r2SCAN run on hexagonal La2O3, substitutional nickel impurity at the lanthanum site, N↑ − N↓ equivalent to 3 μB at q = 0 and 2 μB at q = -1 (remark: the carrier changes its orbital on the way; the host also self-traps holes; from an extrapolated curve; such barriers missed their lab check, and real ones can be far lower) finished: hole capture barrier Eb (classical, CCD, initial charge state q = -1) = 0.03 eV
HISS run on cubic Y2O3 in Ia-3, vacancy on the yttrium sublattice, Y site surrounded by 6 O atoms averaging 2.28 Å away, m_tot(q = -1) = 0 μB, m_tot(q = -2) = 1 μB, q = -2 not in its ground-state configuration (remark: one charge is never the lowest (negative U); a lower electronic state was found; one vibration describes it poorly; from an extrapolated curve; such barriers missed their lab check, and real ones can be far lower) finished: classical electron capture barrier at charge -1 from the configuration coordinate diagram = 0.13 eV, Eb (Marcus), electron capture, q = -1 = 0.00 eV
HISS run on β-Ga2O3 in C2/m, C on O's site next to a vacancy of O, on the O site with 4 Ga neighbours at a mean 2.01 Å and the O site with 3 Ga neighbours at a mean 1.87 Å, net spin 1 μB at charge +3 and 0 μB at charge +2 (remark: one charge is never the lowest (negative U); the pair isn't bound at some charges; such barriers missed their lab check, and real ones can be far lower) finished: classical electron capture barrier at charge +3 from the configuration coordinate diagram = 0.92 eV, Eb (Marcus), electron capture, q = +3 = 0.93 eV
HSE06 run on monoclinic HfO2, vacancy-hydrogen pair (V_Hf–H_i), spin state with total moment 0 μB for defect charge -1 and 1 μB for defect charge -2, metastable form of the defect at charge -2 (remark: one charge is never the lowest (negative U); the carrier changes its orbital on the way; one vibration describes it poorly; from an extrapolated curve; such barriers missed their lab check, and real ones can be far lower) finished: classical electron capture barrier at charge -1 from the configuration coordinate diagram = 0.05 eV, Eb (Marcus), electron capture, q = -1 = 0.00 eV
HISS run on 4H-SiC, substitutional aluminum impurity at the carbon site, hexagonal C site, spin moment 1 μB in charge state 0 and 0 μB in charge state -1, metastable in charge state -1 (remark: the same atoms are lower as another defect; such barriers missed their lab check, and real ones can be far lower) finished: classical electron capture barrier at charge 0 from the configuration coordinate diagram = 0.83 eV, Eb (Marcus), electron capture, q = 0 = 0.78 eV, Eb (Marcus), hole capture, q = -1 = 1.80 eV
HISS run on α-GaN, germanium-vacancy pair (Ge_Ga–V_Ga), N↑ − N↓ equivalent to 2 μB at q = 0 and 1 μB at q = -1 (remark: from an extrapolated curve; such barriers missed their lab check, and real ones can be far lower) finished: classical electron capture barrier at charge 0 from the configuration coordinate diagram = 0.71 eV, hole capture barrier Eb (classical, CCD, initial charge state q = -1) = 0.58 eV
r2SCAN run on quartz-type GeO2, substitutional nitrogen impurity at the oxygen site, N↑ − N↓ equivalent to 1 μB at q = 0 and 0 μB at q = -1 (remark: from an extrapolated curve; such barriers missed their lab check, and real ones can be far lower) finished: hole capture barrier Eb (classical, CCD, initial charge state q = -1) = 0.69 eV
r2SCAN run on α-Al2O3, nitrogen-vacancy pair (N_O–V_O), spin state with total moment 1 μB for defect charge +2 and 0 μB for defect charge +1, metastable form of the defect at charge +1 (remark: such barriers missed their lab check, and real ones can be far lower) finished: hole capture barrier Eb (classical, CCD, initial charge state q = +1) = 0.00 eV, Eb (Marcus), hole capture, q = +1 = 0.01 eV
r2SCAN run on α-quartz SiO2 in P3221, boron-germanium pair (B_Si–Ge_Si), N↑ − N↓ equivalent to 1 μB at q = 0 and 0 μB at q = -1 (remark: from an extrapolated curve; such barriers missed their lab check, and real ones can be far lower) finished: hole capture barrier Eb (classical, CCD, initial charge state q = -1) = 0.11 eV
HISS run on rutile SnO2 in P42/mnm, substitutional chromium impurity at the tin site, N↑ − N↓ equivalent to 2 μB at q = 0 and 3 μB at q = -1 (remark: such barriers missed their lab check, and real ones can be far lower) finished: classical electron capture barrier at charge 0 from the configuration coordinate diagram = 0.44 eV, Eb (Marcus), electron capture, q = 0 = 0.47 eV, hole capture barrier Eb (classical, CCD, initial charge state q = -1) = 0.19 eV, Eb (Marcus), hole capture, q = -1 = 0.17 eV
r2SCAN run on anatase (TiO2), substitutional magnesium impurity at the titanium site, N↑ − N↓ equivalent to 2 μB at q = +2 and 1 μB at q = +1 (remark: the same atoms are lower as another defect; one charge would lose its carrier to a band; from an extrapolated curve; such barriers missed their lab check, and real ones can be far lower) finished: classical electron capture barrier at charge +2 from the configuration coordinate diagram = 0.47 eV, Eb (Marcus), electron capture, q = +2 = 0.73 eV
r2SCAN run on diamond cubic Si in Fd-3m, In on Si's site next to In on Si's site, net spin 0 μB at charge 0 and 1 μB at charge -1 (remark: from an extrapolated curve; such barriers missed their lab check, and real ones can be far lower) finished: classical electron capture barrier at charge 0 from the configuration coordinate diagram = 0.00 eV
DD-r²SCAN run on wurtzite AlN, substitutional carbon impurity at the aluminum site, spin state with total moment 0 μB for defect charge -1 and 1 μB for defect charge -2, metastable form of the defect at charge -1 (remark: it has rearranged away from the named sites; one charge is never the lowest (negative U); one vibration describes it poorly; such barriers missed their lab check, and real ones can be far lower) finished: classical electron capture barrier at charge -1 from the configuration coordinate diagram = 0.44 eV
HISS run on InGaZnO4 in P2/m, tin-vacancy pair (Sn_Ga–V_Zn), cation-ordered structure, total magnetic moment 1 μB for q = +2 and 0 μB for q = +1 (remark: one charge is never the lowest (negative U); such barriers missed their lab check, and real ones can be far lower) finished: classical electron capture barrier at charge +2 from the configuration coordinate diagram = 0.08 eV, Eb (Marcus), electron capture, q = +2 = 0.10 eV, hole capture barrier Eb (classical, CCD, initial charge state q = +1) = 0.00 eV, Eb (Marcus), hole capture, q = +1 = 0.00 eV